| Formula | Space group | Case | Method | Average DOS within approximately ±0.4 eV of the Fermi level [states/eV per atom] |
|---|---|---|---|---|
| MgPt6Pd | Fm-3m | neutral H interstitial, 32-atom cell | DFT (PBEsol) | 0.926 |
| Bi2Te3-type In₂Te₃ | - | - | rVV10 | 0.405 |
| Hf₂ZrNbN₄ | P6̄m2 | - | r2SCAN-L | 0.351 |
| Mg₃HfAu₄ | P4/mmm | Li-for-Mg substitution (site 1 of 2), site fraction 1/12 | mBEEF | 0.442 |